clean tungsten (110) versus OH-terminated amorphous SiO2 (4.1 OH/nm²), initial uptake of (cyclopentadienyl)tris(dimethylamido)hafnium after the inhibitor isopropanol (100 Pa; a full layer wherever it stays), precursor at 10 Pa by transition-state theory on r2SCAN+rVV10 (no better than guessing on published processes) (remark: this method missed its lab check on sticking probabilities; first steps on ideal surfaces, not a film's selectivity; one patch of a glass that a learned potential made; the slab has a lower form; this approach missed its lab check on selectivity; uptake on SiO2 is rough; uptake on W(110) is rough) => log10 of the ratio of the uptake rate on W(110) to that on SiO2 at 150 °C -21.5, log10 of the ratio of the uptake rate on W(110) to that on SiO2 at 250 °C -19.5, log10 of the ratio of the uptake rate on W(110) to that on SiO2 at 350 °C -18.1
substrate-free film of 10 cation planes cut parallel to (110) from a halite-type ZnO crystal (Fm-3m), bare by r2SCAN+rVV10 (remark: not checked against measurements; the k-mesh can miss a band edge) => energy from the valence band maximum to the vacuum level (average of both surfaces) 5.30 eV, E_vac − E_CBM averaged over both faces 4.73 eV, calculated electronic band gap (counting any surface states) 0.57 eV
InGaZnO4 (amorphous, low density, 4.75 g/cm³), O atom (bonded to 1 In, 1 Ga and 1 Zn; 3.62 Å from the defect) at an O vacancy holding one H (charge +1; as H on metal; the missing O was bonded to 3 In; nearest metals In at 2.2 Å, In at 2.2 Å, In at 3.0 Å, Zn at 3.2 Å and In at 3.7 Å) by LAK on r2SCAN geometries (remark: such values missed their lab check; a learned potential made the glass) => nuclear quadrupole coupling constant C_Q of ¹⁷O 4.54 MHz
diamond-cubic Ge, B_{Ge}–O_{i}, in its lowest form at each charge by hybrid DFT (HSE06) => ΔE_form at ε_vol = -1.5% (hydrostatic), q = -1, E_F at VBM -31 meV, ΔE_form at ε_vol = +1.5% (hydrostatic), q = -1, E_F at VBM 27 meV, formation energy relative to the unstrained crystal at -2% biaxial strain in the (001) plane, most stable orientation, defect charge -1, Fermi energy at the valence band edge -171 meV, formation energy relative to the unstrained crystal at +2% biaxial strain in the (001) plane, most stable orientation, defect charge -1, Fermi energy at the valence band edge -151 meV, strain-induced shift in formation energy for the lowest-energy defect orientation, uniaxial stress along [110], -1% strain, q = -1, E_F = E_VBM -126 meV, strain-induced shift in formation energy for the lowest-energy defect orientation, uniaxial stress along [110], +1% strain, q = -1, E_F = E_VBM -83 meV
a rearranged form of amorphous Si3N4 with NH2 and NH, after replacing 1.7 NH2 per nm² by Br, 1.16 nm² cell by RPBE//r2SCAN+rVV10 (remark: one patch of a glass that a learned potential made) => change in the vacuum level from the unmodified surface, with potentials aligned deep in the slab 0.60 eV
near-interfacial V_O with a neighboring 2 O → 2 N substitution in the a-SiO2/a-InGaZnO4 stack (model 2), 0.5 Å into the amorphous InGaZnO4 from interface 1 by hybrid DFT (HSE06) (remark: one site in one model) => net spin magnetic moment in charge state +1 1 μ_B, largest Hirshfeld-projected spin on any one atom, an N atom, charge state +1 0.76 μ_B
L10 GaTi (P4/mmm, no. 123) by DFT (PBEsol) (remark: not checked against measurements) => ħ²ω_p² (Drude, E ∥ a) 27.5 eV², c-axis Drude plasma energy squared 19.0 eV²
clean Mo(110) + 3.6 Cl/nm², recoil ejection of Cl from the surface, kick along the outward normal to the Cl atom, which has 3 Cl-Mo bonds to the surface and is outermost, 0.84 nm² cell at 0 K by r2SCAN+rVV10 on r2SCAN geometries (remark: the same calculation in r2SCAN missed its lab check on differences between elements' cohesive energies) => unrelaxed removal energy of neutral Cl (all atoms fixed) 4.66 eV